* one Pd atom on free-standing pristine monolayer 1H-MoS2, at 6% biaxial tension, at the transition state for passing through: r²SCAN+rVV10 distance from the sheet's mid-plane 1.27 Å, q<sub>Bader</sub>(Pd) 0.05 e, Hirshfeld spin population of Pd, N↑ − N↓ 0.04 μB, spin moment of the whole cell (N↑ − N↓) 2 μB, shortest palladium–sulfur distance 2.26 Å, shortest palladium–molybdenum distance 2.56 Å
* one Li atom on free-standing pristine monolayer 1H-NbS2, where it lands: rev-vdW-DF2 (remark: the same calculation in r2SCAN+rVV10 missed its lab check) distance from the sheet's mid-plane 3.03 Å
* free-standing pristine h-BN monolayer with one Sc adatom, where it lands: r²SCAN+rVV10 (remark: this method missed its lab check) distance from the sheet's mid-plane 2.09 Å
* isolated Ga atom on unsupported graphene with a divacancy whose rim has 4 C sites occupied by O, where it lands: r²SCAN+rVV10 (remark: this method missed its lab check) distance from the sheet's mid-plane 1.50 Å
* Cs adatom on porous free-standing graphene lacking one six-atom ring, the 6 dangling-bond edge atoms each capped by one H, where it lands: r²SCAN+rVV10 (remark: this method missed its lab check) distance from the sheet's mid-plane 2.87 Å
* Fe adatom on porous free-standing graphene lacking one six-atom ring, the 6 dangling-bond edge atoms each capped by one F, at the transition state for passing through: r²SCAN+rVV10 distance from the sheet's mid-plane 1.23 Å, q<sub>Bader</sub>(Fe) 0.93 e, Hirshfeld spin population of Fe, N↑ − N↓ 2.34 μB, spin moment of the whole cell (N↑ − N↓) 2 μB, shortest iron–carbon distance 1.88 Å, shortest iron–fluorine distance 1.91 Å
* single Nb adatom on freestanding graphene with a divacancy passivated by 4 H atoms, one per edge atom, at the transition state for passing through: r²SCAN+rVV10 distance from the sheet's mid-plane 0.05 Å, q<sub>Bader</sub>(Nb) 1.84 e, Hirshfeld spin population of Nb, N↑ − N↓ 0.12 μB, spin moment of the whole cell (N↑ − N↓) 1 μB, shortest niobium–hydrogen distance 1.75 Å, shortest niobium–carbon distance 1.98 Å
* single Sr atom on freestanding 1H-WS<sub>2</sub> monolayer with an S divacancy formed by removing the top and bottom S atoms of one column, at the transition state for passing through: r²SCAN+rVV10 distance from the sheet's mid-plane 0.00 Å, q<sub>Bader</sub>(Sr) 1.03 e, Hirshfeld spin population of Sr, N↑ − N↓ 0.00 μB, spin moment of the whole cell (N↑ − N↓) 0 μB, shortest strontium–tungsten distance 2.47 Å, shortest strontium–sulfur distance 3.04 Å